DFT results

wulfenite (lead(II) molybdate), temperature: 300
functional: GGA-PBEsol
lattice thermal conductivity in its best direction at 300 K by the Boltzmann equation in PBEsol: 1.43 W/(m K)
mean lattice thermal conductivity with one isotope of each element at 300 K by the Boltzmann equation in PBEsol: 1.38 W/(m K)
share of the heat-carrying phonons' scattering that is by four-phonon collisions at 300 K by the Boltzmann equation in PBEsol: 14.6 %
free path beyond which half of the heat is carried at 300 K by the Boltzmann equation in PBEsol: 5.9 nm
lattice thermal conductivity along a at 300 K by the Boltzmann equation in PBEsol: 1.43 W/(m K)
lattice thermal conductivity along b at 300 K by the Boltzmann equation in PBEsol: 1.43 W/(m K)
experimental value: thermal conductivity = 1.5 W/(m K) (scheelite, single crystal, 298 K)

CaZn2As2 in P-3m1, No. 164, temperature: 300
functional: GGA-PBEsol
lattice thermal conductivity in its best direction at 300 K by the Boltzmann equation in PBEsol: 5.37 W/(m K)
mean lattice thermal conductivity with one isotope of each element at 300 K by the Boltzmann equation in PBEsol: 4.69 W/(m K)
share of the heat-carrying phonons' scattering that is by four-phonon collisions at 300 K by the Boltzmann equation in PBEsol: 9.2 %
free path beyond which half of the heat is carried at 300 K by the Boltzmann equation in PBEsol: 37.8 nm
lattice thermal conductivity along a at 300 K by the Boltzmann equation in PBEsol: 5.37 W/(m K)
lattice thermal conductivity along b at 300 K by the Boltzmann equation in PBEsol: 5.37 W/(m K)